DFT-PBEsol predicts that half-Heusler InLiSi has a shear modulus (Hill average) of 43.72 GPa, a Young's modulus (Hill average) of 103.7 GPa, an elastic constant C11 of 104.7 GPa, an elastic constant C12 of 30.23 GPa, an elastic constant C44 of 48.68 GPa and a Poisson's ratio (Hill average) of 0.186. DFT-PBEsol predicts that B1 NbC (+0.75% [001] uniaxial strain) has a resistivity times mean free path, ρλ (in the basal plane) of 7.090 10⁻¹⁶ Ω m², a resistivity times mean free path, ρλ (along c) of 7.130 10⁻¹⁶ Ω m², an energy relative to the unstrained cell of 1.220 meV/atom and a uniaxial stress, positive in tension of 4.818 GPa.